Crystal & Symmetry & Functional & Heat of formation [eV per atom] & experimental value \\
\hline
Mg$_{2}$AuBS$_{4}$ & I$\bar{4}$2m & hybrid DFT (HSE06) & -0.87 & - \\
Zr6O & P2221 & DFT (r2SCAN) & -0.85 & - \\
Ba$_{3}$P$_{14}$ & P2$_{1}$/c & r2SCAN+rVV10 & -0.62 & - \\
Bi4Te2S & R-3m & r2SCAN+D4 & -0.24 & - \\
pyrochlore iron(III) fluoride & - & r2SCAN+U & -2.61 & FeF3 (trigonal, R-3c): formation enthalpy = -1042 kJ/mol \\
InAsSe$_{3}$ & Cmc2$_{1}$ & HSE06+D3 & -0.38 & - \\
B3 magnesium oxide & - & DFT (r2SCAN) & -2.82 & MgO (periclase, Fm-3m): formation enthalpy = -601.49 kJ/mol, or -3.117 eV/atom (298 K, calorimetry) \\
NiAgSn$_{2}$ & P$\bar{3}$m1 & DFT (r2SCAN) & -0.06 & - \\
pyrite-type zinc diselenide & - & DFT (r2SCAN) & -0.43 & - \\
CaSn$_{4}$Te$_{5}$ & I4/mmm & r2SCAN+rVV10 & -0.61 & - \\
SrGa$_{2}$As$_{2}$ & P2/m & r2SCAN+rVV10 & -0.79 & - \\
AsTeSe$_{2}$ & P1 & optB86b-vdW & 0.01 & - \\
Zr$_{4}$Co$_{2}$In$_{5}$ & P2/m & DFT (PBEsol) & -0.41 & - \\
Ga$_{8}$As$_{7}$N & F$\bar{4}$3m & hybrid DFT (HSE06) & -0.32 & - \\
SrGe$_{3}$ & I4/mmm & DFT (r2SCAN) & -0.29 & - \\
GaHf$_{3}$N$_{2}$ & P6$_{3}$/mmc & DFT (PBEsol) & -1.43 & - \\
CaCu$_{3}$S$_{3}$ & R$\bar{3}$ & DFT (r2SCAN) & -0.86 & - \\
NbSiO$_{4}$ & I4$_{1}$/amd & DFT (r2SCAN) & -2.81 & - \\
Ba$_{8}$Nb$_{15}$SbO$_{48}$ & Cm & r2SCANh & -3.04 & - \\
ZrNbNi$_{6}$ & P4/mmm & DFT (r2SCAN) & -0.25 & - \\
rhodium monoarsenide & Pnma & DFT (r2SCAN) & -0.53 & - \\
Er2NBr2 & P-3m1 & r2SCAN+rVV10 & -2.02 & - \\
LiNiBO3 & P-6 & r2SCAN+U & -2.13 & - \\
W$_{2}$As$_{3}$ & C2/m & DFT (r2SCAN) & -0.10 & - \\